Computed values

AgMnCl₃ (R3̄); r2SCAN+U+rVV10; volume per atom 22.0 A^3/atom